DFT results

* amorphous HfO2 surface at a coverage of 6.7 OH per nm², Hf atom (bonded to 4 F, and to 3 O of the surface) of intact adsorbed HfF4, θ = 0.84 nm⁻²: HSE06 ΔSCF on r2SCAN+rVV10 geometries (remark: its lab check passed, but had no case like this; one small patch, and a learned potential made the glass; less sure for a transition metal in a compound) Hf 4f7/2 relative binding energy (substrate line set to zero) 1.51 eV
* Pca2_1 Hf0.5Zr0.5O2:(Al,Ge) with 12.5% Al and 6.25% Ge on the cation sublattice and 3.12% charge-compensating V_O on the O sublattice, zero stress, one Hf13Zr13Al4Ge2O62 special quasirandom structure (SQS): GGA-PBEsol (remark: not checked against measurements; the polar phase is strongly distorted) VRH bulk modulus 152 GPa, Hill average of the shear modulus, μ_H 70 GPa
* TiSi2 in Fddd, #70, O atoms dispersed at random in the lattice interstices, N_defects/N_sites = 2.9/100: r2SCAN on PBEsol geometries (remark: the interstitials may not be on their most stable site) approx. Ti share of PDOS(E_F) 82 %, approx. Si share of PDOS(E_F) 17 %, approx. O share of PDOS(E_F) 1 %
* O vacancy in a TiN(001)/amorphous Ta2O5/TiN(001) stack, interface #2, 2.1 Å from the electrode's outermost atomic layer, first shell of 2 Ta and 1 Ti, 8.6×10¹³/cm²: LAK (remark: one site in one model; the oxide holds a little charge at the Fermi level; only its sign was checked against measurements) Δφ_bn (positive if EWF rises) -0.04 eV
* amorphous SiO2 with 4.1 OH per nm², (cyclopentadienyl)tris(dimethylamido)hafnium adsorbed on a full inhibitor layer of butanoic acid (bound by nPrCOOH + OH* → C4H7O2* + H2O; 3.4 per nm²), less one molecule per cell,, 1.45 nm² cell, gas at 10 Pa: transition-state theory on HSE06-D3(BJ)//r2SCAN+rVV10 (remark: not checked against measurements; one patch of a glass that a learned potential made; the slab has a lower form; with estimated vibrations) log10 of the equilibrium fractional coverage by the intact molecule at 250 °C, ignoring reactions -4.5
* gas-phase reaction [Be(NEtMe)2]2 → 2 Be(NEtMe)2: a collision-limit estimate on PBE0-D3(BJ) (remark: not checked against measurements) log10 of an upper bound on the high-pressure rate constant in s⁻¹ at 200 °C -3.4, log10 of an upper bound on the high-pressure rate constant in s⁻¹ at 300 °C 0.9, log10 of an upper bound on the high-pressure rate constant in s⁻¹ at 400 °C 3.9
* an isolated pair of neutral Ca and Ga atoms, lowest electronic state found, spin-unrestricted: scalar-relativistic LDA (remark: unlike r2SCAN's) N↑ − N↓ at 0.45 Å separation 3, N↑ − N↓ at 1 Å separation 1, N↑ − N↓ at 2.6 Å separation 1
* non-crystalline InGaZnO4, O atom (bonded to 2 Ga and 1 Zn; 3.01 Å from the defect) at an O vacancy holding two H (charge 0; as two H on metals; the missing O was bonded to 1 In and 2 Ga; nearest metals Ga at 2.0 Å, Ga at 2.0 Å, In at 2.4 Å, Zn at 2.9 Å and Zn at 3.0 Å): LAK on r2SCAN geometries (remark: such values missed their lab check; a learned potential made the glass) ¹⁷O quadrupole coupling constant (C_Q) 4.53 MHz
* reaction Co(iPr-amd)* → Co* + iPr-amd* on Co/Si-terminated CoSi2(110), iPr-amd: N,N'-diisopropylacetamidinate: rev-vdW-DF2 (remark: this method missed its lab check) activation barrier relative to the adsorbed reactant 0.38 eV
* amorphous Ga2O3, O atom (neighbours Ga at 1.87 Å (which has 5 O), Ga at 1.89 Å (5 O), Ga at 1.89 Å (4 O); 2.71 Å from the defect) at an O vacancy (charge +2; the missing O was bonded to 3 Ga; nearest metals Ga at 1.9 Å, Ga at 2.1 Å, Ga at 2.3 Å, Ga at 3.0 Å and Ga at 3.1 Å): r2SCAN ΔSCF (remark: not checked against measurements; a learned potential made the glass; includes a lasting rearrangement of the glass; without the cell's charged background, about 0.2 eV higher per unit of positive charge) O 1s XPS binding energy shift vs. the mean over O atoms in the defect-free film 0.24 eV
* gas-phase dissociation MoCl4(NCMe)⁺ → MoCl3(NCMe) + Cl⁺, NCMe: acetonitrile: ωB97M-V//ωB97X-D3(BJ) (remark: not checked against measurements) E_diss at 0 K 8.10 eV
* ZnO in P6_3mc, #186, Na_Zn at the (11-20) prismatic stacking fault, fault vector 1/2[1-101], defect charge q = -1: PBEsol on r2SCAN geometries (remark: not checked against measurements) E_seg at the site nearest the fault plane, negative for binding -0.131 eV
* a-Si3N4 slab terminated by NH2 (4.3 nm⁻²) and NH (4.3 nm⁻²), reaction [C2H3O2]* + Mo(PhEt)2 → [C2H3O2]Mo(PhEt)* + PhEt (Mo(PhEt)2 = bis(ethylbenzene)molybdenum) at a full inhibitor layer of acetic acid (bound by AcOH + NH2* → C2H3O2* + NH3; 4.3 per nm²), less one molecule per cell,, surface cell area 1.16 nm²: HSE06-D3(BJ)//r2SCAN+rVV10 (remark: not checked against measurements; from a constrained structure, not a true saddle; its edge-sharing tetrahedra may be unusually reactive; one patch of a glass that a learned potential made; the constraint may raise the top; the slab has a lower form) saddle-point energy relative to the isolated reactants 0.97 eV, activation energy from the adsorbed state 2.08 eV
* amorphous In-Ga-Zn oxide (In:Ga:Zn = 4:2:3), In atom (bonded to 6 O; 2.79 Å from the defect) at interstitial H (charge +1; as a hydroxyl; nearest metals Zn at 2.4 Å, Zn at 2.5 Å, Ga at 2.6 Å, In at 2.7 Å and In at 2.8 Å): HSE06 on r2SCAN geometries (remark: such values missed their lab check, which had only other elements; a learned potential made the glass) ¹¹⁵In quadrupolar coupling constant C_Q -82 MHz
* Ni-terminated δ-Ni2Si(100) with O substituted for one Ni atom 0.7 Å below the surface, unit cell with b < a < c, O leaves the site during geometry optimization: BEEF-vdW on rescaled rev-vdW-DF2 geometries (remark: the same calculation in rev-vdW-DF2 missed its lab check on pure metals) segregation energy relative to the equivalent site 3.8 Å below the surface (negative if this site is favored) -1.89 eV
* bare TiN(100), reaction [C6H6N]* + Hf(NMe2)4 → NMe2* + [C6H6N]Hf(NMe2)3 (Hf(NMe2)4 = tetrakis(dimethylamido)hafnium) at a full inhibitor layer of aniline (bound by aniline → C6H6N* + ½ H2; 4.5 per nm²), 1.78 nm² cell: r2SCAN+rVV10 (remark: not checked against measurements; from a constrained structure, not a true saddle; its electronic state is in doubt) activation energy from the adsorbed state 4.06 eV
* reaction Al(CH3CH(CH2)CH3)2(iPr-amd)* → Al(CH3CH(CH2)CH3)(iPr-amd)* + CH3CH(CH2)CH3* on Al-terminated θ-CuAl2(001), iPr-amd: N,N'-diisopropylacetamidinate: harmonic transition-state theory on RPBE//rev-vdW-DF2 log10 of the backward rate constant in site⁻¹ s⁻¹ at 300 °C and unit coverages 4.3, log10 of the reactive uptake coefficient per gas-surface collision at T = 300 °C -22.6
* gas-phase reaction NHCHCHNH → NHCHCHN + H: CCSD(T)//PBE0-D3(BJ) heat of reaction, ΔH, at 298 K 382.0 kJ/mol
* H⁻ formation from gaseous CH2FI by electron-induced ion-pair dissociation, leaving CHFI⁺: r2SCAN-D4//ωB97X-D3(BJ) (remark: not checked against measurements) E_th (thermochemical, 0 K) 11.47 eV
* MoSi2 deposition via MoO2Br2(g) + 3 SiH4(g) → MoSi2(s) + SiBr2(g) + 4 H2(g) + 2 H2O(g): CCSD(T) with measured sublimation enthalpies and rev-vdW-DF2's formation energy of the solid 298 K reaction enthalpy -2.52 eV
* the gas-phase reaction RhHI2 → RhI + HI: ωB97M(2)//PBE0-D3(BJ) (remark: not checked against measurements; the saddle lies below the separated products; a ground state's spin is unsure; the program warned about an electronic state; the products need a change of spin) enthalpy of activation at 298 K (one step) 132.6 kJ/mol
* RhCl(PF3)(ads) → RhCl(ads) + PF3(ads) on N-covered Rh(111), initial N coverage 6.0 atoms nm⁻², supercell area of 1.01 nm²: harmonic transition-state theory on RPBE//rev-vdW-DF2 (remark: the layer has a lower arrangement that the search missed) log10 k_f(200 °C) in s⁻¹ -2.8, log10 k_f(300 °C) in s⁻¹ -0.1, log10 k_f(400 °C) in s⁻¹ 1.7
* MoO2N adsorbed on Mo/N-terminated β-Mo2N(001): rev-vdW-DF2 Bader net charge Q_ads -1.57 e, work function change upon adsorption at one adsorbate per 1.08 nm² 0.30 eV, highest adsorbate normal-mode frequency (harmonic approximation) 768 cm⁻¹
* NH2/H-terminated AlN(10-10) (one NH2 on each surface Al, one H on each surface N), band of the rock of CH3 bonded to Si (mixed with the antisymmetric Si-C stretch of CH3 bonded to Si; the 3rd highest in wavenumber of 3 such; 2 modes per cell) at the reacting site after the step N-H* + SiMe3(NMe2) → N-SiMe3* + HNMe2, 0.9 nm² surface cell: GGA-PBEsol (remark: the product may have lower forms) ω_harm (intensity-weighted mean) 648 cm⁻¹
* gas-phase reaction BiFCl2 → BiCl2 + F: CCSD(T)//PBE0-D3(BJ) (remark: not checked against measurements) bond dissociation energy at 298 K (as an enthalpy) 397.0 kJ/mol
* (0001) surface of LaF3, reaction La* + 3 F* + 3 SiI4(g) → La vacancy + LaI3(g) + 3 SiFI3(g) at a top La atom (originally bonded to 9 F), 1.33 nm² supercell: ωB97M-V//r2SCAN+rVV10 (remark: r2SCAN+rVV10 missed its lab check on which materials etch) ΔE_rxn per atom removed (overall reaction) 5.04 eV
* 4H-SiC in P6_3mc, #186, defect pair of an Al-on-Si substitution and interstitial O (Al_Si–O_i), 4H polytype, charge 0, spin 1/2, on the quasi-cubic site of Si, about Cs symmetry, nucleus: Si with 4 C at 1.82 to 1.88 Å, 1.82 Å from the atom with the most spin, mean of 2 alike: PBEsol on HSE06 geometries (remark: the isotropic part lacks core polarization) isotropic ²⁹Si hyperfine parameter A_iso 22.8 MHz, anisotropic HF interaction constant b for ²⁹Si (defined by A∥ = a + 2b) 0.64 MHz
* gas-phase dissociative ionization e⁻ + SiH3(OMe) → SiH3⁺ + OCH3 + 2 e⁻: PBE0-D3(BJ)//ωB97X-D3(BJ) (remark: not checked against measurements) E_th (thermochemical, 0 K) 12.62 eV
* electron-induced loss of a singly charged chlorine cation from gas-phase TeHCl leaving neutral TeH and 2 free electrons: r2SCAN-D4//ωB97X-D3(BJ) (remark: not checked against measurements) E_th (thermochemical, 0 K) 15.52 eV
* dissociative ionization of gaseous Ta(SH) by electron impact yielding Ta⁺ + SH + 2 e⁻: r2SCAN-D4//ωB97X-D3(BJ) (remark: not checked against measurements; a ground state's spin is unsure; an atom's spin-orbit lowering may be too small) E_th (thermochemical, 0 K) 10.87 eV
* Ga-adatom-stabilized clean GaN(0001)-(2×2) surface, reaction GaH(g) → GaH* (adsorption of a growth species), 1.05 nm² supercell: rev-vdW-DF2//r2SCAN+rVV10 (remark: not checked against measurements) adsorption energy E_ad (more negative means stronger binding) -2.49 eV
* Cl–Pb pair (neutral atoms, isolated), lowest-energy electronic state found: scalar-relativistic r2SCAN energy separation of the two lowest-lying electronic configurations found at an internuclear distance of 0.3 Å 0.23 eV, energy separation of the two lowest-lying electronic configurations found at an internuclear distance of 0.35 Å 0.75 eV, energy separation of the two lowest-lying electronic configurations found at an internuclear distance of 0.4 Å 0.61 eV, energy separation of the two lowest-lying electronic configurations found at an internuclear distance of 0.45 Å 0.40 eV, energy separation of the two lowest-lying electronic configurations found at an internuclear distance of 0.5 Å 0.63 eV, energy separation of the two lowest-lying electronic configurations found at an internuclear distance of 0.6 Å 0.22 eV